Crystal; Space group; Case; Theory; Remark; Result
amorphous phase of In-Ga-Zn-O with 4:2:3 cation stoichiometry; -; "O atom (bonded to 3 In; 3.14 Å from the defect) at an O vacancy holding two H (charge 0; as two H on metals; the missing O was bonded to 3 In; nearest metals In at 2.0 Å, In at 2.2 Å, In at 2.3 Å, Ga at 3.0 Å and Zn at 3.1 Å)"; r²SCAN; "such values missed their lab check; a learned potential made the glass"; "C_Q(¹⁷O) 6.10 MHz; quadrupolar asymmetry parameter η_Q 0.24"
tetragonal (P42/nmc) ZrO2 with uncompensated vacancies on 6.25% of the O sites; -; stress-free, Zr32O60 cell; r2SCAN+rVV10; this method missed its lab check; ΔE vs. Pca2_1 4.0 meV per formula unit
regular silicon-oxygen bond near the interface of amorphous SiO2 on amorphous InGaZnO4; -; 0.4 Å into the amorphous InGaZnO4 from interface 1, total charge 0, reaction: among the atoms of Si-O + a free H atom, a step that breaks In-O, In-O and Zn-O and forms In-O, Zn-O, Zn-O and O-H; LC-ωPBE + transition-state theory with a kT/h prefactor; "one path at one site in one model; a more direct path may be much lower; not checked against measurements"; "log10(k_forward [s⁻¹]), ZPE included, at 125 °C 9.2; log10(k_forward [s⁻¹]), ZPE included, at 400 °C 10.9"
reaction Ru(Cp)* → Ru(cyclo[CCHCHCHCH])* + H* on Ru(0001) precovered with 3.9 O per nm²; -; 1.02 nm² cell; RPBE//rev-vdW-DF2; the top lies below the separated reactants or products; "activation energy (E_a) relative to the adsorbed reactant state 1.33 eV; reverse activation barrier from the separately adsorbed products -0.01 eV; change in apparent activation energy relative to the clean surface, both measured from the gas phase 0.59 eV"
diamond cubic elemental silicon; -; substitutional tin dopant complexed with carbon in an interstitial position, charge -1, spin 1/2, about Cs symmetry, nucleus: Si with 1 C at 1.76 Å and 2 Si at 2.29 Å, with the most spin; DD-PBE0 on HSE06 geometries; "probably depends on the cell's size; the isotropic part lacks core polarization"; "²⁹Si isotropic hyperfine coupling constant -117 MHz; anisotropic part b of the silicon-29 hyperfine interaction (where A∥ = a + 2b) -30.9 MHz"
Ir; Fm-3m; in shear on (110) along [1-10], other stresses relaxed; r²SCAN; past the first instability in r2SCAN; τ_true at shear strain γ = 31.5% 30.9 GPa
gaseous SiCl3(SH); -; name: trichloro(sulfanyl)silane; ωB97M-V//ωB97X-D3(BJ); not checked against measurements; "IP_vert 10.47 eV; adiabatic ionization potential 10.00 eV; EA_adiab 0.62 eV; E(neutral) − E(anion) at the anion's equilibrium geometry 2.76 eV"
an isolated pair of neutral Sc and Tc atoms; -; lowest electronic state found, relative to the separate atoms; scalar-relativistic PBE0; not checked against measurements; V(r = 2 Å) -2.708 eV
TaN; P-6m2; free-standing 0.44 nm thick (11-20) film, 3 atomic layers; PBEsol on rescaled r2SCAN geometries; this method missed its lab check on elements' work functions; work function 4.40 eV
carbon; Fd-3m; substitutional titanium dopant, charge -1, spin 1/2, about D2d symmetry, nucleus: C with 3 C at 1.49 Å and 1 Ti at 1.85 Å, 1.85 Å from the atom with the most spin, mean of 4 alike; r2SCAN on HSE06 geometries; in a test radical the isotropic part was over 25% off the all-electron value; "isotropic ¹³C hyperfine coupling constant -10.3 MHz; anisotropic ¹³C HFC A_aniso (A∥ = A_iso + 2A_aniso) 0.89 MHz"
AlN(10-10) with Al-NH2 and N-H surface groups, one on each top Al and N atom; -; reaction N-H* + AlMe2Cl → N-AlMeCl* + CH4 (first ligand exchange), 0.93 nm² cell; HSE06-D3(BJ)//r2SCAN+rVV10; not checked against measurements; "adsorption energy before reaction (negative if bound) -1.93 eV; ΔE_rxn from the separated reactants to the separated products -2.73 eV; ΔE_rxn from the separated reactants to the separated products, at the most favourable site found -3.02 eV; energy of reaction from isolated reactants to adsorbed products, before any product desorbs -2.86 eV; energy needed to release the adsorbed product into the gas phase 0.13 eV"
a-InZnO (In:Zn = 1:1); -; "Zn atom (neighbours O at 1.88, 1.92 and 1.95 Å; H at 1.67 Å; nearest metal Zn at 2.96 Å; 1.67 Å from the defect) at interstitial H (charge -1; as H on metal; nearest metals Zn at 1.7 Å, In at 1.8 Å, In at 3.1 Å, Zn at 3.1 Å and In at 3.3 Å)"; LAK ΔSCF on r2SCAN geometries; "not checked against measurements; a learned potential made the glass; usually not the lowest form at this charge; includes a lasting rearrangement of the glass; without the cell's charged background, about 0.2 eV higher per unit of positive charge"; Zn 2p core-level binding energy shift relative to the Zn average in the defect-free film -0.32 eV
gas-phase oxidative addition Rh(EtCp) + NH3 → RhH(EtCp)(NH2); -; -; r2SCAN-D4//ωB97X-D3(BJ); the same calculation in ωB97M-V missed its lab check on transition metals' reaction enthalpies; enthalpy change of the reaction at 298 K -174.5 kJ/mol
InGaZnO4 in a low-density amorphous state at 5.53 g/cm³; -; "O atom (bonded to 4 In; 3.25 Å from the defect) at an O vacancy (charge 0; the missing O was bonded to 2 In and 2 Zn; nearest metals In at 1.6 Å, In at 1.9 Å, Zn at 2.4 Å, Zn at 3.1 Å and Ga at 3.6 Å)"; LAK on r2SCAN geometries; "such values missed their lab check; a learned potential made the glass"; C_Q(¹⁷O) -1.02 MHz
4H-carborundum; -; scandium atom occupying a silicon lattice site complexed with a native carbon interstitial, 4H polytype, charge -1, Cs symmetry, local vibrational mode: the 2nd highest of 3, mainly a stretch of Si-C; r²SCAN; may lie within the host's longitudinal optical band; change in harmonic wavenumber when the defect's carbon-12 atom is replaced by carbon-13 -13.3 1/cm
aqueous protolysis reaction [Au(H2O)4]³⁺ ⇄ [Au(OH)(H2O)3]²⁺ + H⁺; -; -; LC-ωPBE-D3(BJ)/SMD//B3LYP-D4 with no outer waters and a literature proton hydration energy; "the same calculation in ωB97M-V/SMD missed its lab check; the method's mean absolute error on like measurements is 4.1 log units"; dissociation constant (pKa, 25 °C) -16.7
α-cristobalite SiO2(101) slab with single (Q3) silanols at a coverage of 4.9 nm⁻²; -; "O atom (in C9H17HfN2O3; bonded to O and C; accepting an H bond from O) of the adsorbed product of the step O-Hf(C5H5)(NMe2)2* + O3 → O-Hf(C5H5)(NMe2)(NMeCH2-OOOH)* (earlier: HfCp(NMe2)3 binds at O-H and loses NMe2 as HNMe2), coverage 0.61 per nm²"; r2SCAN on r2SCAN+rVV10 geometries; "the product may have lower forms; less sure, as electrons probably drifted into a level that the hole pulls down"; "O Bader charge (core-hole state, incl. hole charge) -0.32 e; ΔN_Bader of the adsorbate (core-hole state minus ground state, overestimates charge transfer) 0.10"
beta-trisilicon tetranitride; P63/m; nitrogen-on-silicon antisite defect, charge 0, spin 1/2, about C1 symmetry, nucleus: N with 1 N at 1.41 Å and 2 Si at 1.79 to 1.82 Å, 1.41 Å from the atom with the most spin; r2SCAN on HSE06 geometries; in a test radical the isotropic part was over 25% off the all-electron value; "¹⁴N isotropic hyperfine coupling constant 7.74 MHz; ¹⁴N anisotropic hyperfine constant b (A∥ = a + 2b) 7.89 MHz"
gas-phase ion-pair formation e⁻ + Zr(NH2)(NMe2) → Zr(NH2)⁺ + NMe2⁻ + e⁻; -; -; B2GP-PLYP-D3(BJ)//ωB97X-D3(BJ); "not checked against measurements; a ground state's spin is unsure"; thermodynamic energy threshold E_thr at 0 K 9.41 eV
wolfram; Im-3m; randomly distributed O interstitials, 3.0 per 100 lattice sites; GGA-PBEsol; -; DOS at E_F 0.47 states/(eV atom)
an interstitial O2 molecule in amorphous In-Ga-Zn oxide (In:Ga:Zn = 1:3:6); -; at a site beside a void where it rests at charge 0 as a triplet O2 molecule, with O bonded to no metal, and O bonded to no metal; HSE; "a learned potential made the glass; not checked against measurements, and a related check on crystals missed; one site in one model"; effective correlation energy U_eff 0.00 eV
gas-phase reaction Te(SH)2 → Te(SH) + SH; -; -; r2SCAN-D4//PBE0-D3(BJ); not checked against measurements; bond strength as the dissociation enthalpy at T = 298 K 214.1 kJ/mol
amorphous HfO2 with 6.7 OH per 100 Å² of surface; -; "reaction O-H* + Hf(MeCp)2Me2 → O-Hf(MeCp)2Me* + CH4 (Hf(MeCp)2Me2 = dimethylbis(methylcyclopentadienyl)hafnium) at a full inhibitor layer of (dimethylamino)trimethylsilane (bound by SiMe3(NMe2) + H* → SiC3H9* + C2H7N; 2.5 per nm²), 1.19 nm² cell, gas at 10 Pa"; transition-state theory on HSE06-D3(BJ)//r2SCAN+rVV10; "not checked against measurements; a surface atom is drawn up, over an unknown barrier; an unconfirmed saddle; one patch of a glass that a learned potential made; with estimated vibrations"; "log₁₀ of the net reaction rate per surface site (s⁻¹) at 150 °C, side reactions ignored -22.4; log₁₀ of the net reaction rate per surface site (s⁻¹) at 250 °C, side reactions ignored -18.8; log₁₀ of the net reaction rate per surface site (s⁻¹) at 350 °C, side reactions ignored -16.3"
Al(CH3)ClI* → Al(CH3)I* + Cl* on Al/Sc-terminated Al3Sc(111); -; -; optB88-vdW//rev-vdW-DF2; this method puts whole depositions too far uphill; reaction energy at infinite separation of the adsorbed species 0.02 eV